First-principles data

ZrPtGe in P63mc was studied in DFT (PBEsol), where its bulk modulus equals 156 GPa.

cubic MnRhTe in F-43m was studied in DFT (PBEsol), where its bulk modulus equals 128 GPa.

Within DFT (PBEsol), MgNi2H3 in Cmce is found to have a bulk modulus of 127 GPa.

Within MACE-MPA-0+D3(BJ) (machine-learned potential), monoclinic AgCdInSe3 in Cm is found to have a bulk modulus of 46 GPa.

Within PET-MAD-S 1.6 (machine-learned potential), Cd2Hg3S3Se2 in Imm2 is found to have a bulk modulus of 52 GPa.

Within PET-OMat-S (machine-learned potential), rhombohedral RbK3In4Sb4H4 in R3m is found to have a bulk modulus of 20 GPa.

rhombohedral CdIn4P4Se in R3m was studied in DFT (PBEsol), where its bulk modulus equals 63 GPa.

trigonal Li2PdBr6 in P-31m was studied in vdW-DF2, where its bulk modulus equals 15 GPa.

Within HSE06 hybrid DFT, monoclinic Rb2CaZn2S4 in C2/m is found to have a bulk modulus of 31 GPa.

BaCdOS in P63mc was studied in DFT (PBEsol), where its bulk modulus equals 57 GPa.

tetragonal CsMgBi in P4/nmm was studied in DFT (PBEsol), where its bulk modulus equals 17 GPa.

cubic Ni6SiGe in Fm-3m was studied in DFT (PBEsol), where its bulk modulus equals 228 GPa.

monoclinic Zr4TiO5 in C2/m was studied in MACE-MPA-0 (machine-learned potential), where its bulk modulus equals 160 GPa.

Within DFT (PBEsol), tetragonal YSc2Ni3 in P4/mmm is found to have a bulk modulus of 109 GPa.

Within EAM (force field), tetragonal Pd3Al in I4/mcm (remark: doubtful) is found to have a bulk modulus of 153 GPa.

monoclinic HgZn2STeSe in Cm was studied in MACE-MPA-0 (machine-learned potential), where its bulk modulus equals 42 GPa.

Within r2SCAN meta-GGA, monoclinic Cd3Sn2PbAs3Sb3 in Cm is found to have a bulk modulus of 43 GPa.

trigonal Ti6Bi2N in P-3m1 was studied in DFT (PBEsol), where its bulk modulus equals 123 GPa.

Within r2SCAN meta-GGA, monoclinic Ba3Sr2CaPd3Ag3 in C2 is found to have a bulk modulus of 33 GPa.

Within MACE-MPA-0 (machine-learned potential), tetragonal Sc2TaNbGe2 in P-4m2 (remark: doubtful: the cell is unstable against strain in DFT) is found to have a bulk modulus of 117 GPa.

monoclinic KMgAgSe2 in P2/c was studied in DFT (PBEsol), where its bulk modulus equals 19 GPa.

Within r2SCAN meta-GGA, tetragonal HfVAu4 in P4/mmm is found to have a bulk modulus of 153 GPa.

Within SevenNet-0 (machine-learned potential), monoclinic TiNiCu2 in P2_1/m (remark: doubtful: it relaxed to a cell whose proportions differ from the given one's by over 8%) is found to have a bulk modulus of 136 GPa.

Within SevenNet-l3i5 (machine-learned potential), orthorhombic Zr6C2O in Pnnm is found to have a bulk modulus of 135 GPa.

Within DFT (PBEsol), tetragonal LaAgCuGe2 in I-4m2 is found to have a bulk modulus of 99 GPa.

LuInSc2Tl4Se8 in C2/m was studied in PET-OMat-S (machine-learned potential), where its bulk modulus equals 41 GPa.

Within MACE-MPA-0 (machine-learned potential), Y2Sc4As3Te3 in P-1 is found to have a bulk modulus of 68 GPa.

Ca3PtGa3Sn2 in P-62m was studied in PET-MAD-S 1.6 (machine-learned potential), where its bulk modulus equals 58 GPa.

hexagonal VIr3 in P6_3/mmc was studied in MACE-MPA-0 (machine-learned potential), where its bulk modulus equals 346 GPa.

Within MACE-MPA-0 (machine-learned potential), triclinic SrAs2Se2S2 in P1 is found to have a bulk modulus of 18 GPa.

Within DFT (PBEsol), monoclinic Cu8LiZn5 in C2/m is found to have a bulk modulus of 129 GPa.

orthorhombic SrRh5P2 in Immm was studied in PET-OMat-S (machine-learned potential), where its bulk modulus equals 150 GPa.